CdHg3S2Se2 [Amm2]
functional: HSE06 hybrid DFT
hole conductivity effective mass (directional harmonic mean): 0.117 m₀

Cs2KRbHg2Te2 [P4_222]
functional: DFT (PBEsol)
hole conductivity effective mass (directional harmonic mean): 0.650 m₀
energy relative to the composition-weighted average of CsRbHgTe and CsKHgTe in their P4222 forms: 6.988 meV atom⁻¹

Rb2PdO2 [Cmc2_1]
functional: r2SCAN-L
hole conductivity effective mass (directional harmonic mean): 2.299 m₀

BaSrAg2Au2Sn2Se8 [P2]
functional: r2SCAN meta-GGA
hole conductivity effective mass (directional harmonic mean): 0.391 m₀
energy relative to the composition-weighted average of BaAgAuSnSe4 and SrAgAuSnSe4 in their C2 forms: 0.460 meV atom⁻¹